{"formula": "trigonal ordered HfS₁.₅Se₀.₅", "sg": "P3m1", "case": "neutral S on the Se site (S_Se), 24-atom cell, from the pure elements", "xc": "MACE-MPA-0 (machine-learned potential)", "remark": "doubtful: it includes the strain energy of another functional's geometry", "ΔEf [eV]": -0.29}